Q: What does transition-state theory on HSE06-D3(BJ)//r²SCAN+rVV10 give for the reaction O-[C3H9Si]* + Ru(acac)3 → O-Ru(acac)2* + [C3H9Si]acac (Ru(acac)3 = tris(acetylacetonato)ruthenium) at a full inhibitor layer of (dimethylamino)trimethylsilane (bound by SiMe3(NMe2) + H* → SiC3H9* + C2H7N; 0.7 per nm²) on SiOCH, modeled as methylated amorphous SiO2 with 2.8 Si-CH3 and 1.4 OH per nm² (cell footprint 1.45 nm², gas pressure set to 10 Pa) (remark: not checked against measurements; a higher saddle may lie on the way; crowded by its periodic images; from a constrained structure, not a true saddle; one patch of a glass that a learned potential made; the slab may have a lower form; with estimated vibrations)?
A: The log10 of the rate constant of the reaction from the adsorbed state in s⁻¹ (250 °C) is -19.0.

Q: What does transition-state theory on rev-vdW-DF2//r²SCAN+rVV10 give for the reaction HfCp(NMe2)3 → Hf(C5H5)(NMe2)2* + NMe2* (HfCp(NMe2)3 = (cyclopentadienyl)tris(dimethylamido)hafnium) at a full inhibitor layer of butylphosphonic acid (bound by BuPO3H2 → PC4H10O3* + ½ H2; 5.4 per nm²), less one molecule per cell, on W(110) (clean surface) (cell footprint 1.48 nm², gas pressure set to 10 Pa) (remark: not checked against measurements; a surface atom is drawn up, over an unknown barrier; from a constrained structure, not a true saddle; the inhibitors move aside, over an unknown barrier; the reference layer relaxed to a lower form; with estimated vibrations)?
A: The log10 of the rate constant of the reaction from the adsorbed state in s⁻¹ (250 °C) is -83.9.

Q: What does transition-state theory on optB88-vdW//r²SCAN+rVV10 give for the reaction ethanedithiol → C2H5S2* + H* (by S-H scission, opening one of the surface's Si-N bonds; ethanedithiol = 1,2-ethanedithiol) on amorphous Si3N4 with surface densities of 4.3 NH2 and 4.3 NH per nm² (cell footprint 1.16 nm², gas pressure set to 10 Pa) (remark: r2SCAN+rVV10 missed its lab check on sticking probabilities; a lower path may exist; its edge-sharing tetrahedra may be unusually reactive; one patch of a glass that a learned potential made; the slab has a lower form; with estimated vibrations)?
A: The log10 of the rate constant of the reaction from the adsorbed state in s⁻¹ (250 °C) is 5.3.

Q: What does transition-state theory on rev-vdW-DF2//r²SCAN+rVV10 give for the reaction O-[C8H11O2Si]* + Hf(NMe2)4 → O-Hf(NMe2)3* + [C8H11O2Si]NMe2* (Hf(NMe2)4 = tetrakis(dimethylamido)hafnium) at a full inhibitor layer of trimethoxy(phenyl)silane (bound by SiPh(OMe)3 + H* → SiC8H11O2* + CH4O; 2.5 per nm²) on amorphous HfO2 surface with an OH density of 6.7 nm⁻² (cell footprint 1.19 nm², gas pressure set to 10 Pa) (remark: not checked against measurements; from a constrained structure, not a true saddle; one patch of a glass that a learned potential made; with estimated vibrations)?
A: The log10 of the rate constant of the reaction from the adsorbed state in s⁻¹ (250 °C) is -37.7.

Task: estimate the transition-state theory on optB88-vdW//r²SCAN+rVV10 result for the reaction Si2H6 → SiH2(SiH3)* + H* on amorphous Al2O3 surface with an OH density of 7.2 nm⁻² (cell footprint 1.11 nm², gas pressure set to 10 Pa) (remark: r2SCAN+rVV10 missed its lab check on sticking probabilities; a lower path may exist; includes a surface proton's move; one patch of a glass that a learned potential made; the saddle may be that of another motion; the slab has a lower form; with estimated vibrations).
Answer: log10 of the rate constant of the reaction from the adsorbed state in s⁻¹ (250 °C) -1.9

Q: What does transition-state theory on rev-vdW-DF2//r²SCAN+rVV10 give for the reaction Mo(MeCp)(CO)2(NO) → Mo(MeCp)(CO)2(NO)* (between the inhibitors; Mo(MeCp)(CO)2(NO) = dicarbonyl(methylcyclopentadienyl)(nitrosyl)molybdenum) at a full inhibitor layer of (dimethylamino)trimethylsilane (bound by SiMe3(NMe2) → SiC5H14N* + ½ H2; 2.0 per nm²) on Mo(110) (clean surface) (cell footprint 1.54 nm², gas pressure set to 10 Pa) (remark: not checked against measurements; from a constrained structure, not a true saddle; the inhibitors move aside, over an unknown barrier; the top may be a constrained point on the way into the layer; with estimated vibrations)?
A: The log10 of the rate constant of the reaction from the adsorbed state in s⁻¹ (250 °C) is 8.3.

Task: estimate the transition-state theory on optB88-vdW//r²SCAN+rVV10 result for the reaction Hf(MeCp)2Me(OMe) → Hf(MeCp)2(OMe)* + Me* (Hf(MeCp)2Me(OMe) = methoxo(methyl)bis(methylcyclopentadienyl)hafnium) at a full inhibitor layer of 3-hexyne (bound by hexyne → C6H9* + ½ H2; 3.2 per nm²), less one molecule per cell, on Ru(0001) (clean surface) (cell footprint 1.57 nm², gas pressure set to 10 Pa) (remark: not checked against measurements; an unconfirmed saddle; with estimated vibrations).
Answer: log10 of the rate constant of the reaction from the adsorbed state in s⁻¹ (250 °C) -5.6

Task: estimate the transition-state theory on optB88-vdW//r²SCAN+rVV10 result for the reaction [C4H8O]H* + Hf(NMe2)4 → [C4H8O]Hf(NMe2)3* + HNMe2 (Hf(NMe2)4 = tetrakis(dimethylamido)hafnium) at a full inhibitor layer of butanal (bound by butanal + H* → C4H9O*; 3.0 per nm²), less one molecule per cell, on hydroxylated monoclinic ZrO2(-111), with 4.5 bridging OH per nm² (1.33 nm² cell, gas at 10 Pa) (remark: not checked against measurements; an unconfirmed saddle; with estimated vibrations).
Answer: log10 of the rate constant of the reaction from the adsorbed state in s⁻¹ (250 °C) 3.6